Calculations on the dissociation of adsorbed SiOH into adsorbed OH and Si on Mo(110) with optB88-vdW//rev-vdW-DF2 (remark: the same calculation in rev-vdW-DF2 missed its lab check) yield an Ea from the adsorbed reactant of 0.74 eV. With optB88-vdW//rev-vdW-DF2, we obtain for c-[C(O)CCHCHCHCCH₂CH₂]* → CCHCHCHCCH₂CH₂CO* on Rh(211) (remark: the same calculation in rev-vdW-DF2 missed its lab check) an Ea from the adsorbed reactant of 1.03 eV. With r2SCAN+rVV10//rev-vdW-DF2, we obtain for the dissociation of adsorbed OSiO into adsorbed SiO and O on Ru(101̄5) (remark: the same calculation in rev-vdW-DF2 missed its lab check) an Ea from the adsorbed reactant of 1.33 eV. With optB88-vdW//rev-vdW-DF2, we obtain for Cl atom transfer from adsorbed SiH₃Cl to the Si-terminated (112) surface of tetragonal MoSi₂, leaving SiH₃* (remark: the same calculation in rev-vdW-DF2 missed its lab check) an Ea from the adsorbed reactant of 0.41 eV and an apparent activation energy relative to the gas-phase reactant of 0.01 eV. With rev-vdW-DF2, we obtain for the reaction CH3NH* → CH3* + NH* on Ir(111) (remark: this method missed its lab check) an Ea from the adsorbed reactant of 1.70 eV.